Computed values

Crystal; Space group; Case; Theory; Remark; Result
ZrIr3B4; P63/m, hexagonal; r2SCAN structure; LAK + Boltzmann transport with a constant mean free path; "the same calculation in r2SCAN missed its lab check; so anisotropic that a polycrystal's value can lie far from the mean"; "initial slope dρ_H/dB of the ordinary Hall resistivity for B ∥ a at 295 K (negative if electron-like) -4.63 ×10⁻¹⁰ m³/C; ordinary weak-field Hall coefficient at 295 K with the field along the c axis (negative for electron-like carriers) 2.69 ×10⁻¹⁰ m³/C; 295 K ordinary Hall coeff. (low field, avg. over directions, − for electrons, + for holes) -2.19 ×10⁻¹⁰ m³/C"
RhSi; Pnma, orthorhombic; r2SCAN structure, axes b < a < c; LAK + Boltzmann transport with a constant relaxation time; "the same calculation in r2SCAN missed its lab check on Hall coefficients for a constant mean free path; the mean Hall coefficient's sign depends on the scattering that is assumed; so anisotropic that a polycrystal's value can lie far from the mean"; "initial slope dρ_H/dB of the ordinary Hall resistivity for B ∥ a at 295 K (negative if electron-like) 2.43 ×10⁻¹⁰ m³/C; ordinary Hall coefficient R_0 at 295 K in a weak field parallel to b (negative for electron-like carriers) 0.759 ×10⁻¹⁰ m³/C; ordinary weak-field Hall coefficient at 295 K with the field along the c axis (negative for electron-like carriers) 4.08 ×10⁻¹⁰ m³/C; 295 K ordinary Hall coeff. (low field, avg. over directions, − for electrons, + for holes) 2.42 ×10⁻¹⁰ m³/C"
Hf2CuGe4; Cmcm, orthorhombic; r2SCAN structure, axes c < a < b; r2SCAN + SOC + Boltzmann transport with a constant relaxation time; "the same calculation in r2SCAN missed its lab check on Hall coefficients for a constant mean free path; a component's sign depends on the scattering that is assumed; so anisotropic that a polycrystal's value can lie far from the mean"; "initial slope dρ_H/dB of the ordinary Hall resistivity for B ∥ a at 295 K (negative if electron-like) 9.66 ×10⁻¹⁰ m³/C; ordinary Hall coefficient R_0 at 295 K in a weak field parallel to b (negative for electron-like carriers) -1.14 ×10⁻¹⁰ m³/C; ordinary weak-field Hall coefficient at 295 K with the field along the c axis (negative for electron-like carriers) 8.68 ×10⁻¹⁰ m³/C; 295 K ordinary Hall coeff. (low field, avg. over directions, − for electrons, + for holes) 5.74 ×10⁻¹⁰ m³/C"
Sc3OsC4; Immm, orthorhombic; r2SCAN structure, axes a < b < c; LAK + Boltzmann transport with a constant relaxation time; "the same calculation in r2SCAN missed its lab check on Hall coefficients for a constant mean free path; the mean Hall coefficient's sign depends on the scattering that is assumed; so anisotropic that a polycrystal's value can lie far from the mean"; "initial slope dρ_H/dB of the ordinary Hall resistivity for B ∥ a at 295 K (negative if electron-like) -2.20 ×10⁻¹⁰ m³/C; ordinary Hall coefficient R_0 at 295 K in a weak field parallel to b (negative for electron-like carriers) 4.11 ×10⁻¹⁰ m³/C; ordinary weak-field Hall coefficient at 295 K with the field along the c axis (negative for electron-like carriers) -0.557 ×10⁻¹⁰ m³/C; 295 K ordinary Hall coeff. (low field, avg. over directions, − for electrons, + for holes) 0.452 ×10⁻¹⁰ m³/C"
Al5W; P6322, hexagonal; r2SCAN structure; r2SCAN + SOC + Boltzmann transport with a constant relaxation time; the same calculation in r2SCAN missed its lab check on Hall coefficients for a constant mean free path; "initial slope dρ_H/dB of the ordinary Hall resistivity for B ∥ a at 295 K (negative if electron-like) -4.11 ×10⁻¹⁰ m³/C; ordinary weak-field Hall coefficient at 295 K with the field along the c axis (negative for electron-like carriers) -1.03 ×10⁻¹⁰ m³/C; 295 K ordinary Hall coeff. (low field, avg. over directions, − for electrons, + for holes) -3.08 ×10⁻¹⁰ m³/C"
ZrNiSb; Pnma, orthorhombic; r2SCAN structure, axes b < a < c; LAK + Boltzmann transport with a constant relaxation time; the same calculation in r2SCAN missed its lab check on Hall coefficients for a constant mean free path; "initial slope dρ_H/dB of the ordinary Hall resistivity for B ∥ a at 295 K (negative if electron-like) 7.47 ×10⁻¹⁰ m³/C; ordinary Hall coefficient R_0 at 295 K in a weak field parallel to b (negative for electron-like carriers) 3.20 ×10⁻¹⁰ m³/C; ordinary weak-field Hall coefficient at 295 K with the field along the c axis (negative for electron-like carriers) 4.01 ×10⁻¹⁰ m³/C; 295 K ordinary Hall coeff. (low field, avg. over directions, − for electrons, + for holes) 4.89 ×10⁻¹⁰ m³/C"
Sc2Ni2Sn; P4/mbm, tetragonal; r2SCAN structure; r2SCAN + SOC + Boltzmann transport with a constant relaxation time; "the same calculation in r2SCAN missed its lab check on Hall coefficients for a constant mean free path; the mean Hall coefficient's sign depends on the scattering that is assumed; so anisotropic that a polycrystal's value can lie far from the mean"; "initial slope dρ_H/dB of the ordinary Hall resistivity for B ∥ a at 295 K (negative if electron-like) 1.79 ×10⁻¹⁰ m³/C; ordinary weak-field Hall coefficient at 295 K with the field along the c axis (negative for electron-like carriers) -2.79 ×10⁻¹⁰ m³/C; 295 K ordinary Hall coeff. (low field, avg. over directions, − for electrons, + for holes) 0.264 ×10⁻¹⁰ m³/C"
Ba3Pb5; Cmcm, orthorhombic; r2SCAN structure, axes b < a < c; PBEsol + Boltzmann transport with a constant relaxation time; the same calculation in r2SCAN missed its lab check on Hall coefficients for a constant mean free path; "initial slope dρ_H/dB of the ordinary Hall resistivity for B ∥ a at 295 K (negative if electron-like) 9.37 ×10⁻¹⁰ m³/C; ordinary Hall coefficient R_0 at 295 K in a weak field parallel to b (negative for electron-like carriers) 11.3 ×10⁻¹⁰ m³/C; ordinary weak-field Hall coefficient at 295 K with the field along the c axis (negative for electron-like carriers) 0.236 ×10⁻¹⁰ m³/C; 295 K ordinary Hall coeff. (low field, avg. over directions, − for electrons, + for holes) 6.97 ×10⁻¹⁰ m³/C"